Simulation summary

| compound | symmetry | theory | remark | result |
|---|---|---|---|---|
| CsHgBiF6 | No. 149 | PET-MAD-S 1.6 (machine-learned potential) | - | lowest zone-center optical phonon frequency (negative if imaginary) -26.75 cm⁻¹ |
| La2RhAs2 | P63/mmc | PET-MAD-S 1.6 (machine-learned potential) | - | lowest zone-center optical phonon frequency (negative if imaginary) 42.10 cm⁻¹ |
| Nb6Mo5Co | No. 71 | PET-OMat-S (machine-learned potential) | - | lowest zone-center optical phonon frequency (negative if imaginary) 125.1 cm⁻¹ |
| CoPS | No. 31 | PET-OMat-S (machine-learned potential) | - | lowest zone-center optical phonon frequency (negative if imaginary) 189.9 cm⁻¹ |
| CsVCl6 | C2/m | PBEsol | - | lowest zone-center optical phonon frequency (negative if imaginary) 31.40 cm⁻¹ |
| BaGa3Al | No. 107 | MACE-MPA-0 (machine-learned potential) | - | lowest zone-center optical phonon frequency (negative if imaginary) 63.79 cm⁻¹ |
| Y4ScAu5 | No. 123 | SevenNet-l3i5 (machine-learned potential) | - | lowest zone-center optical phonon frequency (negative if imaginary) 25.59 cm⁻¹ |
| Sc2NbSi2 | No. 127 | SevenNet-l3i5 (machine-learned potential) | - | lowest zone-center optical phonon frequency (negative if imaginary) 105.4 cm⁻¹ |
| Pd5Au7 | C2/m | EAM (force field) | - | lowest zone-center optical phonon frequency (negative if imaginary) 40.92 cm⁻¹ |
| InGa4N2As3 | R3m | PBEsol | - | lowest zone-center optical phonon frequency (negative if imaginary) 30.70 cm⁻¹ |
| GdVO3 | Pnma | PET-OMat-S (machine-learned potential) | not the ground state | lowest zone-center optical phonon frequency (negative if imaginary) 81.41 cm⁻¹ |
| Co3PdNi3 | No. 107 | PBEsol | - | lowest zone-center optical phonon frequency (negative if imaginary) 92.04 cm⁻¹ |
| Mg4PtPdGe2 | No. 187 | PBEsol | - | lowest zone-center optical phonon frequency (negative if imaginary) 70.32 cm⁻¹ |
| Co5Ga4Ge | No. 123 | PBEsol | - | lowest zone-center optical phonon frequency (negative if imaginary) 63.92 cm⁻¹ |
| SrPtH4 | No. 71 | PBEsol | - | lowest zone-center optical phonon frequency (negative if imaginary) 96.58 cm⁻¹; average high-frequency dielectric constant 5.721; polarization-averaged long-wavelength refractive index 2.392 |
| ordered MgGe0.5Si0.5N2 | No. 31 | PET-OMAD-S (machine-learned potential) | - | lowest zone-center optical phonon frequency (negative if imaginary) 153.1 cm⁻¹ |